[r²SCAN] Ba2PuO3N (space group Immm): electron effective mass = 7.20 mₑ
[r2SCAN+rVV10] C11H17N5S2 (space group P-1): electron effective mass = 10.00 mₑ
[r²SCAN] Li3PmTb2Se6 (space group C2/m): electron effective mass = 0.44 mₑ
[r2SCAN+rVV10] CsPr2Ag3Te5 (cesium praseodymium silver telluride) (space group Cmcm): electron effective mass = 0.51 mₑ
[r²SCAN] La2ZnPdO6 (lanthanum zinc palladium oxide) (space group P21/c): electron effective mass = 1.40 mₑ
[r²SCAN] Sr9H14O2 (space group P-3): electron effective mass = 1.20 mₑ
[r²SCAN] YOF (space group Fddd): electron effective mass = 0.58 mₑ
[r²SCAN] PbAu2F8 (space group I422): electron effective mass = 2.00 mₑ
[r2SCAN+rVV10] C5H6N3NaO7 (space group P21/m): electron effective mass = 3.30 mₑ
[r2SCAN+U+rVV10] Na2Mn3I2Cl6 (space group R-3m): electron effective mass = 2.30 mₑ
[r2SCAN+rVV10] RbGaSbH (space group P3m1): electron effective mass = 0.09 mₑ
[r²SCAN] cubic spinel Zn2GeO4 (space group Fd-3m): electron effective mass = 0.27 mₑ
[r2SCAN+rVV10] Cs2LiInSb2 (space group Ibam): electron effective mass = 0.53 mₑ
[r2SCAN+rVV10] C14H19NO3 (space group P21): electron effective mass = 22.00 mₑ
[r²SCAN] Sm3Si2O6Cl5 (space group C2/m): electron effective mass = 1.70 mₑ
[r2SCAN+U+rVV10] Rb3MnGe2Br9 (space group P-3m1): electron effective mass = 0.34 mₑ